The B_Si defect in sinoite (Si2N2O) (charge -1, C1 symmetry, local vibrational mode: the highest of 3, mostly of atoms other than the defect's B, in a phonon gap) was studied in HSE06 at r2SCAN's lattice (remark: its lab check passed, but had no case like this), where its harmonic vibrational frequency equals 853 1/cm.
AsEt3 adsorbed on α-cristobalite SiO2(101) with 4.9 single silanols per nm² (associative (non-dissociative) adsorption at 0.61 nm⁻²) was studied in RPBE-D3//r2SCAN+rVV10 (remark: the same calculation in r2SCAN+rVV10 missed its lab check), where its adsorption energy E_ads (negative = exothermic) equals -0.65 eV.
a free-standing (111) film of 5 cation layers cut from polar orthorhombic (Pca21) ZrO2 (polar axis c, at -1.5% biaxial strain, with 1 × (OH⁻ added on the positive face and H⁺ added on the negative face) per 44 Å² cell) was studied in r2SCAN+rVV10 (remark: not checked against measurements), where its ECoN in cation layer 1 (numbered from the positive face of the polarization) equals 6.1, its ECoN in cation layer 2 (numbered from the positive face of the polarization) equals 6.7, its ECoN in cation layer 3 (numbered from the positive face of the polarization) equals 6.8, its ECoN in cation layer 4 (numbered from the positive face of the polarization) equals 6.8 and its ECoN in cation layer 5 (numbered from the positive face of the polarization) equals 5.9.
Within r²SCAN, an O atom (bonded to 1 In and 2 Ga at 1.80 to 2.17 Å) in low-density amorphous structure of InGaZnO4 at 5.53 grams per cubic centimetre (defect-free quenched configuration #7) (remark: such values missed their lab check; a learned potential made the glass) is found to have a ¹⁷O NMR quadrupolar coupling parameter C_Q of 4.80 MHz and an asymmetry parameter η of the electric field gradient tensor of 0.69.
Within LDA on r2SCAN+rVV10 geometries, a substrate-free HfO2 film 7 cation layers thick, cut parallel to the (110) plane of the tetragonal P42/nmc crystal (indices defined for lattice constants 3.6, 3.6, 5.2 Å, nothing adsorbed, not allowed to lower its symmetry) (remark: not checked against measurements) is found to have a parent-crystal ΔE vs. bulk monoclinic (P21/c) of 114.6 meV per cation.
The Al_C defect in 4H-SiC (4H structure, h site of the C sublattice, defect charge -1, 1 × 10^20 defects per cm³, scattering by free carriers omitted) was studied in HSE06 (partly with r2SCAN force constants) + T-matrix and Boltzmann transport (remark: the same calculation in r2SCAN missed its lab check on dopants that give free carriers; from a small supercell, whose images affect the defect strongly), where its mean phonon-defect scattering rate at 2 THz (mass perturbation only) equals 0.021 ns⁻¹, its mean phonon-defect scattering rate at 3 THz (mass perturbation only) equals 0.11 ns⁻¹, its mean phonon-defect scattering rate at 4 THz (mass perturbation only) equals 0.38 ns⁻¹, its mean phonon-defect scattering rate at 6 THz (mass perturbation only) equals 2.5 ns⁻¹, its mean phonon-defect scattering rate at 8 THz (mass perturbation only) equals 16 ns⁻¹ and its mean phonon-defect scattering rate at 12 THz (mass perturbation only) equals 11 ns⁻¹.
Within rev-vdW-DF2//r2SCAN+rVV10, isopropanol adsorbed on clean Ru(0001) (A = 1.01 nm² per cell) (remark: this method missed its lab check on desorption) is found to have a non-dissociative adsorption energy (negative if bound) of -0.89 eV.
The (H_i + Ge_Si) complex in Si (spin-polarized, total moment 1 μB at charge state 0 and 0 μB at charge state -1, not the lowest-energy structure but a metastable one at charge state 0) was studied in DD-r2SCAN (remark: one charge is never the lowest (negative U); such values missed their lab check), where its structural relaxation energy of the q = 0 state from the atomic positions of the q = -1 state equals 0.13 eV, its Huang-Rhys parameter for charge state 0, from the relaxed geometry of charge state -1 equals 6.9, its effective phonon energy ħΩ in charge state 0, along the 0/-1 configuration coordinate equals 19 meV, its structural relaxation energy of the q = -1 state from the atomic positions of the q = 0 state equals 0.15 eV, its Huang-Rhys parameter for charge state -1, from the relaxed geometry of charge state 0 equals 7.6 and its effective phonon energy ħΩ in charge state -1, along the 0/-1 configuration coordinate equals 19 meV.
isolated Sb atom on defective free-standing ML 1T-PtS2 (one V_S, upper S sublayer) was studied in HSE06+rVV10 on r2SCAN+rVV10 geometries (remark: not checked against measurements; may not be converged), where its through-layer migration barrier for an atom landing on the upper face, relative to its landing site equals 3.24 eV and its ΔE‡ for upward passage through the sheet, relative to the landing site on the lower face equals 1.42 eV.
Within optB88-vdW//rev-vdW-DF2, CN adlayer on the Mo(110) surface (in-plane cell area 1.12 nm²) (remark: the surface itself rearranges; a forced packing, past saturation) is found to have an integral formation energy per adsorbate at 8.0 nm⁻² coverage, vs. CH4(g), NH3(g) and H2(g) of 1.15 eV.
Within HSE06, the Cl_i defect in alpha-As2Te3 (remark: this charge state isn't settled) is found to have a nearest-neighbour Cl–Te distance, charge state +1 of 2.46 Å and a nearest-neighbour Cl–Te distance, charge state -1 of 3.00 Å.
An O atom (bonded to 4 In; 3.42 Å from the defect) at an O vacancy holding one H (charge +1; as H on metal; the missing O was bonded to 2 In, 1 Ga and 1 Zn; nearest metals Zn at 1.9 Å, In at 2.2 Å, Ga at 2.4 Å, In at 2.6 Å and Zn at 3.1 Å) in amorphous indium gallium zinc oxide with an atomic ratio of In:Ga:Zn = 2:1:2 was studied in r²SCAN (remark: not checked against measurements; a learned potential made the glass; without the cell's charged background, about 0.2 eV higher per unit of positive charge; with the core hole its sign may differ), where its initial-state O 1s binding energy relative to the average for oxygen in the defect-free film equals 0.71 eV and its O 1s binding energy shift in the initial-state approximation, relative to the same atom without the defect equals 0.05 eV.
Within r2SCAN+rVV10//rev-vdW-DF2, the reaction hfac* + H2O2* → Hhfac* + OOH* on Ir(111) (Hhfac: hexafluoroacetylacetone (enol), hfac: hexafluoroacetylacetonate) (remark: the same calculation in rev-vdW-DF2 missed its lab check; a lower minimum lies just before the saddle; the top lies below the separated reactants or products) is found to have an activation barrier with respect to the separately adsorbed reactants of -0.01 eV.